We ran r2SCAN+rVV10 on AlMe2(OiPr) adsorbed on bare α-Al2O3(0001) (coverage 0.73 per nm², reacted: split into AlC4H10O (on Al and O) and CH3 (on Al), 1 Al-C bond opened) (remark: not checked against measurements; counts from the monomer, though the vapour can be largely dimers; other products may be lower) and found that its reactive adsorption energy from the gas (negative if exothermic) is -5.14 eV.

We ran DD-r2SCAN on the (Va_{F}–Va_{Ca}) defect complex in α-CaF₂ (lowest-energy structure taken separately for each charge) (remark: not checked against measurements) and found that its relaxation volume (charge 0) is 5.8 Å³.

We ran r2SCAN + one-dimensional multiphonon theory with HSE06 coupling on the point defect Liᵢ in α-quartz SiO₂ in #154 (total magnetic moment 0 μB for q = +1 and 1 μB for q = 0) (remark: one charge is never the lowest (negative U); from an extrapolated curve; other routes probably dominate; such values missed their lab check badly, and real capture can be far faster) and found that its direct multiphonon capture cross-section at 300 K (electron capture at charge +1) is 2.7e-22 cm².

We ran B2GP-PLYP-D3(BJ)//ωB97X-D3(BJ) on the gas-phase dissociative electron attachment e⁻ + FeOBr2 → FeBr2 + O⁻ (remark: not checked against measurements; spin-contaminated) and found that its thermochemical threshold energy at 0 K is 0.03 eV.

We ran rev-vdW-DF2//r2SCAN+rVV10 on the reaction MoOCl4 → MoOCl3* + Cl* at a full inhibitor layer of trimethoxy(propyl)silane (bound by Si(nPr)(OMe)3 → SiC5H13O2* + CH2O* + ½ H2; 2.0 per nm²) on bare Mo(110) (1.54 nm² cell) (remark: not checked against measurements; an unconfirmed saddle; the inhibitors move aside, over an unknown barrier) and found that its transition-state energy (relative to the separated reactants) is -3.33 eV and its activation barrier (from the adsorbed state) is 0.14 eV.

When the (Oᵢ–Hᵢ) defect complex in InGaZnO₄ in #10 (ordered cations, spin moment of 1 μB in the +2 charge state and 0 μB in the +1 charge state, with the +1 state in a metastable geometry) is calculated with HSE06 (remark: the pair isn't bound at some charges), the mass-weighted displacement ΔQ between the charge states (+2/+1) is 4.23 amu^½ Å and the largest displacement of an atom between the charge states (+2/+1) is 1.18 Å.

When Heusler LiPd₂Ge (DFT-r2SCAN optimised crystal structure) is calculated with LAK (remark: the lattice has imaginary phonons at 295 K in one or more functionals), the ballistic conductance per area (across the (001) plane) is 0.964 ×10¹⁵ S/m², the ballistic conductance per area (across the (110) plane) is 0.953 ×10¹⁵ S/m² and the ballistic conductance per area (across the (111) plane) is 0.965 ×10¹⁵ S/m².

When gaseous SiHClBr (name: bromochlorosilyl radical) is calculated with binary-encounter-Bethe (BEB) theory on Hartree-Fock orbitals with an ωB97M-V threshold (remark: not checked against measurements), the total electron-impact ionization cross section at 10 eV is 0.171 Å², the total electron-impact ionization cross section at 12 eV is 0.460 Å², the total electron-impact ionization cross section at 15 eV is 1.79 Å², the total electron-impact ionization cross section at 20 eV is 4.48 Å², the total electron-impact ionization cross section at 30 eV is 7.84 Å² and the total electron-impact ionization cross section at 50 eV is 10.2 Å².